Computed values

crystal  space group  case  functional  remark  result
orthorhombic AlGaZn₄  Pmmm, orthorhombic  -  PET-OMat-S (machine-learned potential)  without LO-TO splitting  maximum zone-center phonon frequency (no LO-TO splitting) 262 1/cm
orthorhombic Si₇Sn  Cmm2, orthorhombic  -  PET-OMAD-S (machine-learned potential)  -  atomic volume 23 Å3/atom
monoclinic Ca₂LaO₆Ta  C2/m, monoclinic  shear strain of +2.25% between the [100] and [010] directions  r2SCAN meta-GGA  without LO-TO splitting  maximum zone-center phonon frequency (no LO-TO splitting) 775 1/cm
tetragonal BiMn₂  P4/nmm, tetragonal  -  MS-B86bl  not the ground state  electronic DOS in a window of about ±0.2 eV centered on the Fermi energy 0.673 states/eV per atom; spin polarization near E_F -42.87 %; largest single-site spin moment (m_max) 3.909 Bohr magnetons
orthorhombic AuCsMnTe₂  Cmme, orthorhombic  -  DFT (PBEsol)  not the ground state  CBM effective mass 1.63 m0
orthorhombic Mg₂STe₃Zn₂  Pmm2, orthorhombic  +2% [100] uniaxial strain  HSEsol  -  theoretical E_g^dir 2.045 eV
rhombohedral AsGa₅PSb₃  R3m, rhombohedral  under uniaxial strain of +1.5% in the [11-20] direction, other dimensions fixed  r2SCAN meta-GGA  -  theoretical band-gap energy 0.0 eV
tetragonal CaMg₂Sr₃  P4/mmm, tetragonal  -  PET-OMAD-S (machine-learned potential)  -  elastic stiffness c44 16.43 GPa; VRH Poisson's ratio 0.255; aggregate compressional wave velocity V_P 3.467 km s⁻¹; polycrystalline shear wave velocity 1.989 km s⁻¹; Debye temperature Θ_D from the average sound velocity 194.1 K
Mg6PtAg  I4/mmm  -  r²SCAN+rVV10  doubtful: it includes the strain energy of another functional's geometry  enthalpy of formation -0.3 eV atom⁻¹
Ti3Ir2CoAl3  P-62m  -  SevenNet-l3i5 (machine-learned potential)  -  G_VRH 51.73 GPa; E_VRH 143.0 GPa; elastic stiffness c11 299.0 GPa; elastic stiffness c12 198.3 GPa; elastic stiffness c13 157.0 GPa; elastic stiffness c33 229.2 GPa
tetragonal CaIn₂Mg₆  P4/mmm, tetragonal  -  DFT (PBEsol)  -  electronic DOS in a window of about ±0.2 eV centered on the Fermi energy 0.449 states/eV per atom
InHOSe  P21/m  -  PBE0  -  theoretical band-gap energy 2.4 eV
cubic zinc(II) oxide (ZnO)  F-43m, cubic  +2.4% [001] uniaxial strain  Tersoff (force field)  -  ΔE vs. the undeformed cell 2.661 meV atom⁻¹; axial stress under uniaxial loading (tensile positive) 3.239 GPa
tetragonal Al₂LiSc₃  P4/mmm, tetragonal  -  HSE06 hybrid DFT  -  lowest ω_opt(Γ) (< 0 if imaginary) 117.9 1/cm
trigonal InO₈W₂Y  P-3m1, trigonal  -  HSE06 hybrid DFT  -  atomic volume 20 Å3/atom
monoclinic La₃Sb₂Se₂Y  Pm, monoclinic  -  PET-OMat-S (machine-learned potential)  -  polycrystalline shear wave velocity 2.216 km s⁻¹; Debye temperature Θ_D from the average sound velocity 235.5 K
tetragonal Mo₂PtW  P4/mmm, tetragonal  -  DFT-LDA  -  atomic volume 15 Å3/atom
MgZnCd2STe3  Pm  -  DFT (PBEsol)  -  K_0 45 GPa
trigonal C₃TaTi₄V  P3m1, trigonal  -  r2SCAN meta-GGA  -  theoretical band-gap energy 0.0 eV
InCu  P63/mmc  at 20 GPa  DFT-LDA  -  lowest ω_opt(Γ) (< 0 if imaginary) 149.0 1/cm
BaGaAs  P3m1  -  r2SCAN meta-GGA  -  elastic stiffness c13 30.95 GPa; elastic stiffness c33 61.02 GPa; elastic stiffness c44 36.30 GPa; VRH Poisson's ratio 0.268; aggregate compressional wave velocity V_P 3.633 km s⁻¹; polycrystalline shear wave velocity 2.046 km s⁻¹
cubic cadmium hexafluorozirconate (CdZrF₆)  Fm-3m, cubic  at 16 GPa  DFT-LDA  -  ε_∞ (isotropic average) 2.204; polarization-averaged long-wavelength refractive index 1.485; birefringence Δn (n_e − n_o) 0.000
rhombohedral F₆FrOs  R-3m, rhombohedral  biaxially strained by -1% in the (10-10) plane  r²SCANh  -  magnetic moment per atom 0.4 μ_B/atom
Ba2CdSe2F2  P-4m2  -  DFT (PBEsol)  -  atomic volume 24 Å3/atom